First-principles data

At the r2SCAN+rVV10 level, SrCaTeSe in R3m shows a heat of formation of -2.15 eV/atom. At the r2SCAN+U level, MgVO2 in Fd-3m shows a heat of formation of -2.59 eV/atom. At the r2SCAN level, CaYbS2 in R-3m shows a heat of formation of -2.45 eV/atom. At the r2SCAN+rVV10 level, Cs2Cu3Au3S4 in P-3m1 shows a heat of formation of -0.53 eV/atom. At the r2SCAN+U+rVV10 level, NiV2MoO9 in C2/m shows a heat of formation of -1.99 eV/atom. According to r2SCAN, Fe8Co2Si in C2/m has a heat of formation of -0.12 eV/atom. According to r2SCAN+rVV10, MgIn3 in Pm-3m has a heat of formation of -0.07 eV/atom. According to r2SCAN, NaLu4Si8PON16 in P1 has a heat of formation of -1.49 eV/atom.